Crystal, Case, Method, Remark, Reaction energy of the ligand's uptake [eV]
β-ZrF4(100) with one added ZrF4 unit, "reaction Zr* + F* + CH3OH(g) → Zr(OCH3)* + HF(g) at the added Zr atom (originally bonded to 6 F), in-plane supercell area: 1.54 nm2", rev-vdW-DF2//r2SCAN+rVV10, not checked against measurements; a state may be metastable, 0.04
"crystalline SiO2 in the α-cristobalite form, (101) face, with 4.9 F atoms/nm²", "reaction Si* + F* + HCl(g) → SiCl* + HF(g) at a top Si atom (originally bonded to 3 O and 1 F), in-plane supercell area: 1.63 nm2", HSE06-D3(BJ)//r2SCAN+rVV10, not checked against measurements, 0.42
HfF4(100) slab, "reaction Hf* + F* + SiCl4(g) → HfCl* + SiFCl3(g) at a top Hf atom (originally bonded to 6 F), in-plane supercell area: 1.52 nm2", rev-vdW-DF2//r2SCAN+rVV10, not checked against measurements, -0.23
clean bixbyite In2O3(111), "reaction In* + CH3COOH(g) → In(CH3COO)* + H* (on O) at a top In atom (originally bonded to 5 O), in-plane supercell area: 1.78 nm2", RPBE//r2SCAN+rVV10, not checked against measurements; a state may be metastable, -1.01